DFT results

Formula; Space group; Case; Theory; Remark; Result
amorphous-phase Y2Si2O7; -; reaction Si-O + H2O → Si-OH + H-O of one molecule with one Si-O bond, at one 1.7 Å bond picked for a low product, with the attacked Si bonded to 4 O, and the leaving O to 2 Si and 1 Y at angles of 128° and 139° to the bond, in the product; r2SCAN+rVV10; "a learned potential made the glass; other bonds change too"; "net charge on the attacked Si by Bader partitioning 3.22 e; atoms-in-molecules (AIM) net charge of the leaving oxygen -1.52 e; Bader charge on the O atom of the molecule -1.50 e; net Bader charge on the transferring H 0.67 e"
Ir; Fm-3m; substrate-free layer, 0.39 nm thick, parallel to the (100) plane, 2 atomic layers; r²SCAN; "the relaxation wasn't fully converged; magnetic here, unlike the bulk, perhaps spuriously"; optimized spacing between layers 1 and 2, counted from the top surface 1.738 Å
α-PbO2-type (TiO2)_16 cell with N occupying 1 and F occupying 1 of the O positions; -; lowest arrangement found, stress-free; r2SCAN+rVV10; "this method missed its lab check; these methods wrongly put other TiO2 phases below rutile; the α-PbO2-type cell's phonons weren't tested"; relative energy (rutile = 0) -18.8 meV per formula unit
reaction Mo((CH3)3CN)2(N(CH3)2)2* → Mo((CH3)3CN)2(CH3NCH2)(N(CH3)2)* + H* on Mo(110) precovered with 9.1 O per nm²; -; 1.75 nm² cell; r2SCAN+rVV10//rev-vdW-DF2; "the same calculation in rev-vdW-DF2 missed its lab check on clean surfaces' barriers; the layer rearranges into a higher form than its reference, and a lower one may exist; the barrier may be too high, as the path starts above the reactants' lowest state"; activation barrier relative to the adsorbed reactant 0.61 eV
amorphous mixed oxide of indium, gallium and zinc in the atomic proportions 10:1:1; -; "O atom (bonded to 2 In and 1 Ga; 3.20 Å from the defect) at interstitial H (charge +1; as a hydroxyl; nearest metals In at 2.6 Å, In at 2.6 Å, In at 3.0 Å, In at 3.1 Å and In at 3.2 Å)"; HSE06 on r2SCAN geometries; "such values missed their lab check; a learned potential made the glass; includes a lasting rearrangement of the glass"; ¹⁷O quadrupolar coupling constant C_Q 5.66 MHz
ClF3 adsorbed on bare α-quartz SiO2(0001), closed by siloxane bridges; -; coverage 0.70 per nm², intact; rev-vdW-DF2//r2SCAN+rVV10; not checked against measurements; binding energy to the surface (negative if bound) -0.28 eV
amorphous silicon oxycarbide with 9% C and no H (modelled as Si42C10O64); -; one CH4 molecule, at one cell's lowest site, centred 3.34 Å from the nearest atom of the undisturbed glass, closest contact H to O 2.77 Å, at rest; r2SCAN+rVV10; the glass is a bond-switching model; "net Bader charge on the molecule 0.01 e; greatest distance between bonded atoms of the molecule 1.093 Å; largest single-atom displacement of the glass network 0.02 Å; host strain energy 0.00 eV"
bare Cu(111) versus amorphous SiO2 with 4.1 OH per nm²; -; "initial uptake of TaCl5 after the inhibitor (dimethylamino)trimethylsilane (100 Pa; a layer with a one-molecule gap in each cell wherever it stays), precursor at 10 Pa"; transition-state theory on rev-vdW-DF2//r2SCAN+rVV10 (no better than guessing on published processes); "this method missed its lab check on sticking probabilities; first steps on ideal surfaces, not a film's selectivity; one patch of a glass that a learned potential made; the limits are for a further step that takes 1 s or no time; the slab has a lower form; this approach missed its lab check on selectivity"; "lower bound on log10(r_uptake on Cu(111) / r_uptake on SiO2) at 250 °C 1.0; upper limit of the log10 uptake-rate ratio Cu(111)/SiO2 at 250 °C 6.0"
the reaction W(OH)* → W* + OH* on Si-terminated tetragonal WSi2(112); -; -; r2SCAN+rVV10//rev-vdW-DF2; this method puts whole depositions too far uphill; reaction energy for separately adsorbed reactants and products 0.62 eV
PdScGe; P-62m; r2SCAN structure; r2SCAN + spin-orbit coupling; -; "ρλ along the a axis at constant λ 18.9 ×10⁻¹⁶ Ω m²; (ρ₀λ)_c, constant mean free path 10.4 ×10⁻¹⁶ Ω m²; resistivity-mean free path product ρλ in the constant-λ approximation (from the orientationally averaged conductivity) 14.8 ×10⁻¹⁶ Ω m²"
slab model of the orthorhombic Pca21 ZrO2 (001) surface (free-standing, 6 cation layers); -; polar axis c, with 2 × (F⁻ added on the positive face and O replaced by F on the negative face) per 27 Å² cell, faces named by its polarization as cut; r2SCAN+rVV10; "not checked against measurements; the film left that phase as it relaxed, and what it became depends on the search"; "mean metal–ligand bond distance ⟨d⟩ in metal layer 1 numbered from the positive polar face 2.095 Å; mean metal–ligand bond distance ⟨d⟩ in metal layer 2 numbered from the positive polar face 2.143 Å; mean metal–ligand bond distance ⟨d⟩ in metal layer 3 numbered from the positive polar face 2.142 Å; mean metal–ligand bond distance ⟨d⟩ in metal layer 4 numbered from the positive polar face 2.142 Å; mean metal–ligand bond distance ⟨d⟩ in metal layer 5 numbered from the positive polar face 2.143 Å; mean metal–ligand bond distance ⟨d⟩ in metal layer 6 numbered from the positive polar face 2.095 Å"
gas-phase dissociative ionization e⁻ + Hf(OEt)4 → Hf(OEt)3 + OEt⁺ (rearranged) + 2 e⁻; -; -; PBE0-D3(BJ)//ωB97X-D3(BJ); not checked against measurements; thermodynamic threshold (T = 0 K) 11.26 eV
Ga-Zn-O in the amorphous phase (Ga:Zn at. ratio 1:5); -; "Zn atom (bonded to 4 O; 2.71 Å from the defect) at an O vacancy holding one H (charge +1; as H on metal; the missing O was bonded to 4 Zn; nearest metals Zn at 1.8 Å, Zn at 1.9 Å, Zn at 1.9 Å, Zn at 2.7 Å and Ga at 3.8 Å)"; r²SCAN; "such values missed their lab check; a learned potential made the glass"; "⁶⁷Zn quadrupole coupling C_Q (eQV_zz/h) 34.5 MHz; electric field gradient asymmetry parameter 0.33"
*NH2 → *NH + *H over Rh(111); -; -; harmonic transition-state theory on RPBE//rev-vdW-DF2; -; "log10 of the forward rate constant in s⁻¹ at 200 °C 4.0; log10 of the forward rate constant in s⁻¹ at 300 °C 5.7; log10 of the forward rate constant in s⁻¹ at 400 °C 6.8; log10 of the reverse rate coefficient in s⁻¹ per surface site at 300 °C, for unit coverages of the reacting species 3.0"
the gas-phase dissociation Hf(O)H2 → Hf(O)H + H; -; -; CCSD(T)//ωB97X-D3(BJ); not checked against measurements; bond dissociation energy at 0 K 3.02 eV
perovskite cell of 8 BaTiO3 units with 7 of its titanium atoms replaced by zirconium; -; one quasi-random cell, stress-free, space group P1, pseudocubic axes a ≤ b ≤ c, single domain at 0 K and fixed strain; GGA-PBEsol; "the same calculation in r2SCAN+rVV10 missed its lab check; a very soft mode makes the permittivity uncertain along one axis; functionals disagree on whether it's polar; the cell is polar, so this may be a frozen ferroelectric's response"; "mean static relative permittivity 148; total (electronic + ionic) dielectric constant along a 167; static dielectric constant along b 136; static dielectric constant along c 140"
an O vacancy in amorphous In-Zn oxide (In:Zn = 2:1); -; 168-atom sample no. 3; r²SCAN; "a learned potential made the glass; not checked against measurements; corrected for the glass's own relaxation; a lower path may be missing"; activation energy for long-range migration out of the deepest trap site, charge +2 1.20 eV
interstitial La in 42% H a-SiC:H; -; Fermi level at mid-gap; r2SCAN+rVV10 on r2SCAN geometries; "not checked against measurements; the glass is a bond-switching model"; thermodynamically stable charge state 1 e
gas-phase reaction TaF4(OH) → TaF3(OH) + F; -; -; ωB97M-V//PBE0-D3(BJ); -; "enthalpy of bond dissociation at 298 K 577.2 kJ/mol; Gibbs free energy of reaction at 298 K and 1 bar 534 kJ/mol; Gibbs free energy of reaction at 500 K and 1 bar 503 kJ/mol; Gibbs free energy of reaction at 700 K and 1 bar 473 kJ/mol"
pristine (001) facet of C54-type TiSi2; -; "surface Ti atom (bonded to 8 Si, and to O of the adsorbate; 0.1 Å above the adsorbate-free surface's top heavy atom) beside intact adsorbed O2, coverage 0.64 per nm²"; r2SCAN on r2SCAN+rVV10 geometries; "the thin slab distorts; the surface is metastable, as it has a lower form; at best metastable, as a reacted form is lower"; "ground-state Bader charge of Ti 1.42 e; atoms-in-molecules (AIM) charge on Ti with the core vacancy present and its charge counted 1.02 e"
heterostructure with two bcc Mo(110) leads separated by an hcp Ru(0001) spacer 2 atomic layers thick; -; listed from the bottom up, matched at 14:15:14 surface cells, strained by up to 1.8%, each crystal's close-packed rows turned from the last one's by 11° then 11°; r²SCAN; "an idealized interface; a layer is distorted or partly rebuilt"; "interfacial separation between Ru and the underlying Mo 2.23 Å; min. interfacial d(Mo-Ru) (bottom Mo to Ru layer) 2.43 Å"
OH⁻ attack on a GeHF2-SiH3 cluster representing SiGe with Ge–Si bond rupture in aqueous medium; -; 3 further explicit waters, etchant at 1 mol/L, associative path; DLPNO-CCSD(T)/CBS//B3LYP-D4 plus ωB97M-V/SMD solvation; "this method missed its lab check; rough, as its top isn't a saddle; ωB97M-V's barriers for Ge and SiGe are far above those from measured etch rates"; "Gibbs free energy barrier at 25 °C (largest rise from the reactants or any preceding minimum) 129.3 kJ/mol; base-10 logarithm of the per-bond Eyring rate in s⁻¹ at 25 °C and an etchant concentration of 1 mol L⁻¹ -9.9"
Al; Fm-3m; (111) cleavage through a layer of interstitial O, 3.63 O per nm² or 1 per 4 primitive cells of the plane, neutral cell, cut between atomic planes 2.30 Å apart; r2SCAN+rVV10 on r2SCAN geometries; not checked against measurements; "change in relaxed work of separation per O atom (bulk-to-surface segregation energy, negative if embrittling) -1.06 eV; relaxed (W_sep − W_sep,pure)/W_sep,pure -28.0 %; relaxed cleavage energy (sum over both faces) 1.587 J m⁻²"
melt-quenched amorphous InGaZnO4 (quench rate 270 K/ps); -; "O atom (bonded to 2 In and 2 Zn; 2.89 Å from the defect) at an O vacancy holding two H (charge +2; as one H on metal and a hydroxyl; the missing O was bonded to 2 Ga and 1 Zn; nearest metals Ga at 1.8 Å, Zn at 1.9 Å, Ga at 2.4 Å, In at 2.8 Å and Zn at 3.6 Å)"; r²SCAN; "not checked against measurements; a learned potential made the glass; includes a lasting rearrangement of the glass; without the cell's charged background, about 0.2 eV higher per unit of positive charge; with the core hole its sign may differ"; "initial-state O 1s core-level shift (CLS) from the mean O binding energy in the defect-free film 0.68 eV; initial-state ΔBE(O 1s) vs. the same atom without the defect 0.33 eV"
amorphous In-Zn oxide (In:Zn = 1:2); -; "In atom (bonded to 3 O and 2 H; to 5 O without the defect; 1.86 Å from the defect) at an O vacancy holding two H (charge 0; as two H on metals; the missing O was bonded to 4 In; nearest metals In at 2.3 Å, In at 2.6 Å, In at 2.6 Å, In at 2.8 Å and Zn at 3.0 Å)"; LAK on r2SCAN geometries; "such values missed their lab check, which had only other elements; a learned potential made the glass"; ¹¹⁵In C_Q -186 MHz
aqueous Si–Br bond cleavage in SiH3-Br by H2O with the assistance of HF; -; 3 further explicit waters, etchant at 1 mol/L, associative path; DLPNO-CCSD(T)/CBS//B3LYP-D4 plus ωB97M-V/SMD solvation; "this method missed its lab check; rough, as its top isn't a saddle"; "ΔG‡ at 25 °C (maximum rise in G from the reactants or any prior on- or off-path minimum) 34.8 kJ/mol; base-10 logarithm of the per-bond Eyring rate in s⁻¹ at 25 °C and an etchant concentration of 1 mol L⁻¹ 6.7"
In-Zn-O in the amorphous phase (In:Zn at. ratio 1:3); -; "O atom (bonded to 1 In and 3 Zn; 4.00 Å from the defect) at interstitial H (charge -1; as a hydroxyl; nearest metals Zn at 2.3 Å, Zn at 2.4 Å, In at 2.7 Å, Zn at 2.7 Å and Zn at 2.8 Å)"; r²SCAN; "such values missed their lab check; a learned potential made the glass; it may ionize in a larger cell; metals trap two of the electrons, and in HSE06 such forms are almost never as stable as charge +1"; "¹⁷O quadrupolar coupling constant C_Q 3.26 MHz; electric field gradient asymmetry parameter 0.18"
gas-phase reaction AlEt3(thf) → AlEt3 + THF; -; thf: tetrahydrofuran; a collision-limit estimate on ωB97M(2)//PBE0-D3(BJ); not checked against measurements; "log10 of the upper limit to the high-pressure-limit rate constant (s⁻¹) at 200 °C 8.3; log10 of the upper limit to the high-pressure-limit rate constant (s⁻¹) at 300 °C 10.1; log10 of the upper limit to the high-pressure-limit rate constant (s⁻¹) at 400 °C 11.4"
polar orthorhombic Pca2₁ HfO2 with Gd on an Hf site paired with a vacant O site at the 180° domain wall on (010); -; with the tetragonal pattern kept and the polar layers in register, charge +1, defect at (0, 0, 0) and (0.25, -0.25, -0.25) of the non-polar parent's cell, 3-fold O site, one defect per 53 Å² of wall, wall moving with oxygen staying in its cation tetrahedron; LDA on r2SCAN+rVV10 geometries; not checked against measurements; activation energy for motion of an equal area of pristine domain wall 0.191 eV
amorphous mixed oxide of indium, gallium and zinc in the atomic proportions 5:1:6; -; "O atom (bonded to 4 In; 2.82 Å from the defect) at interstitial H (charge -1; as a hydroxyl; nearest metals In at 2.6 Å, Zn at 2.6 Å, In at 2.7 Å, Zn at 2.7 Å and In at 2.8 Å)"; r²SCAN; "such values missed their lab check; a learned potential made the glass; the structure isn't a minimum in HSE06; it may ionize in a larger cell; metals trap two of the electrons, and in HSE06 such forms are almost never as stable as charge +1"; "¹⁷O quadrupolar coupling constant C_Q 2.19 MHz; electric field gradient asymmetry parameter 0.72"
sinoite (Si2N2O); -; complex formed by a vacancy on the N sublattice and H at an interstitial site, charge -1, spin 1/2, about C1 symmetry, nucleus: H with 1 Si at 1.54 Å, part of the defect, 1.54 Å from the atom with the most spin; PBEsol on HSE06 geometries; this charge is never the stable one; "isotropic component of the ¹H hyperfine tensor 88.2 MHz; axial component b of the ¹H hyperfine tensor (with A∥ = a + 2b) -4.18 MHz; site spin magnetisation (Voronoi-cell integration) 0.123 electrons"
BaAlGe; P-6m2; r2SCAN structure; r2SCAN + Boltzmann transport with a constant mean free path; "this method missed its lab check; the lattice has imaginary phonons at 295 K in one or more functionals; so anisotropic that a polycrystal's value can lie far from the mean"; "apparent carrier conc. n_Hall at 295 K (from magnitude of avg. R_H) 5.80 ×10²² cm⁻³; Hall mobility at 295 K divided by the mean free path in nm 0.479 cm² V⁻¹ s⁻¹"